Computed values

## product state of O-H* + Ru(C6H6)(chd) → O-Ru(C6H6)(chd·H)* on a-HfO2 at 6.7 OH nm⁻², reaction Ru(C6H6)(chd·H)* + H2 → RuH(C6H6)* + chd·H2, A = 1.19 nm² per cell
r2SCAN+rVV10 results
remark: not checked against measurements; a lower path may exist; one patch of a glass that a learned potential made; other bonds change too
barrier height measured from the adsorbed state: 0.83 eV
TS energy relative to separated reactants: 0.70 eV

## bare TiN(100), reaction Ru(EtCp)(NC4H4) → Ru(NC4H4)* + EtCp* (Ru(EtCp)(NC4H4) = (ethylcyclopentadienyl)(pyrrolyl)ruthenium), 1.16 nm² cell
r2SCAN+rVV10 results
remark: this method missed its lab check on barriers; crowded by its periodic images
TS energy relative to separated reactants: 0.01 eV
largest on-path barrier, referenced to a local minimum along the path: 2.61 eV

## bare W(110), reaction HfI4 → HfI4* (between the inhibitors) at a full inhibitor layer of (dimethylamino)trimethylsilane (bound by SiMe3(NMe2) → SiC5H14N* + ½ H2; 2.0 per nm²), 1.48 nm² cell, gas at 10 Pa
transition-state theory on r2SCAN+rVV10 results
remark: not checked against measurements; from a constrained structure, not a true saddle; other bonds change too; the inhibitors move aside, over an unknown barrier; the top may be a constrained point on the way into the layer; with estimated vibrations
log10(k_rev/s⁻¹) at 250 °C: -12.2

## a-SiO2 with an OH site density of 4.1 sites/nm², bis(N,N'-diisopropylacetamidinato)cobalt adsorbed on a full inhibitor layer of (dimethylamino)trimethylsilane (bound by SiMe3(NMe2) + H* → SiC3H9* + C2H7N; 2.8 per nm²), less one molecule per cell,, A = 1.45 nm² per cell
r2SCAN+rVV10 results
remark: one patch of a glass that a learned potential made; the slab has a lower form
shortest H···H distance between the molecule and an inhibitor: 2.20 Å
Δz of the precursor's Co from the undisturbed layer's top heavy atom, positive above it: 2.7 Å
net Bader charge on the adsorbed molecule: 0.00 e